DFT results

Hf5Fe4Ga (P4/mmm), (101) surface, 9.2 Å film by DFT (PBEsol) (remark: doubtful) → magnetization M 0.14 μB per atom
FePb$_2$ (I4/mcm, #140) by mBEEF → magnetization M 0.95 μB per atom
LiFeO$_2$ (lithium iron(III) oxide) (Cmcm, #63) by DFT (PBEsol) (remark: doubtful) → magnetization M 1.16 μB per atom
CsNiC$_2$N$_2$Br (I4/mmm, #139) by DFT-LDA → magnetization M 0.14 μB per atom
TaCo$_2$ (Cmcm, #63) by DFT (r2SCAN) → magnetization M 1.06 μB per atom
perovskite manganese(II) titanate, (100) facet, d$_{slab}$ = 10.6 Å by DFT (PBEsol) (remark: not the ground state) → magnetization M 1.00 μB per atom
LiFeN (Pmn2$_1$, #31), (100) facet, d$_{slab}$ = 5.7 Å by N12 → magnetization M 0.29 μB per atom
FePtCu2 (P4mm), (110) surface, 3.8 Å film by DFT (r2SCAN) → magnetization M 0.94 μB per atom